Task: estimate the r2SCAN result for orthorhombic AlCaCu3Ni (Amm2, No. 38).
Answer: magnetic moment per atom 0.00 μB/atom

Q: What does LDA give for trigonal Cl6Li2Se (P312, No. 149)?
A: The TDDFT absorption depth at 30.4 nm is 306.3 nm, the TDDFT absorption depth at 58.4 nm is 10.4 nm, the reflectivity at 30.4 nm (TDDFT) is 0.34 %, the reflectivity at 58.4 nm (TDDFT) is 11.0 % and the optical penetration depth at 30.4 nm divided by that at 58.4 nm is 29.5.